compound & space group & case & method & remark & result \\
\hline
HgBiO$_2$ & No. 12 & - & MACE-MPA-0 (machine-learned potential) & doubtful: it includes the strain energy of another functional's geometry & energy relative to the P63/mmc structure -109.8 meV/atom \\
PdNiSi2 & Pmn21 & -3% uniaxial strain along [010] & DFT (PBE) & doubtful & energy relative to the unstrained cell 7.616 meV/atom \\
ZnSnO$_2$ & No. 99 & - & LAK & doubtful: it includes the strain energy of another functional's geometry & formation energy -1.4 eV/atom \\
Sn$_5$Ge$_3$ & No. 8 & - & GFN1-xTB (tight binding) & - & volume 30 Å³/atom \\
Fe2Si5 & P4/mmm & +3% biaxial strain in the (001) plane, other dimensions held & DFT (PBE) & doubtful: the differences between the cells may be largely numerical noise or rounding & density of states within about 0.4 eV of the Fermi level 0.463 states/eV per atom \\
CsB$_2$C$_6$ & No. 38 & +1.6% [010] uniaxial strain & DFT (r2SCAN) & doubtful: the k-mesh, or the interpolation on it, may be too coarse & density of states within about 0.2 eV of the Fermi level 0.221 states/eV per atom \\
NaInO$_2$ & No. 166 & - & SevenNet-0 (machine-learned potential) & - & volume 13 Å³/atom \\
tetragonal perovskite SrZrO$_3$ & - & - & HSE06@PBE & - & calculated band gap 5.6 eV \\